Simulation summary

formula, space group, case, theory, remark, specific surface energy [J m⁻²]
NaScGe2O6 pyroxene, -, "(0 0 1) surface, 8.0 Å film", GGA-PBEsol, -, 1.15
Ni7As2Te, #139, "(1 0 0) surface, 5.7 Å film", HSE, doubtful: it includes the strain energy of another functional's geometry, 1.11
CoSn4, #68, "(1 1 0) surface, 5.4 Å film", HSE, doubtful: it includes the strain energy of another functional's geometry, 0.52
Cs2N3Br, #127, "(1 0 0) surface, 12.5 Å film", r²SCAN, -, 0.18
Zr5C4N, #71, "(0 1 0) surface, 9.3 Å film", LDA, doubtful: it includes the strain energy of another functional's geometry, 1.93
Bi2O3 (bismuth oxide), #60, "(0 1 0) surface, 7.8 Å film", HSE, -, 0.18
Mg2Ir2Si, #127, "(1 0 0) surface, 6.1 Å film", MACE-MPA-0 (machine-learned potential), -, 1.68
Au2Ag3, Immm, "(010) surface, 8.2 Å film", GGA-PBEsol, -, 1.15
V3Mo2Rh, #123, "(1 0 1) surface, 11.5 Å film", PET-OMat-S (machine-learned potential), -, 2.65
MnPtGe, P-6m2, "(11-20) surface, 6.4 Å film", MACE-MPA-0 (machine-learned potential), -, 1.21
ZnInNO, #26, "(0 1 0) surface, 11.6 Å film", r2SCAN+D4, -, 1.90
MgZnTe2, #33, "(0 1 0) surface, 13.3 Å film", PBEsol+D3(BJ), -, 0.56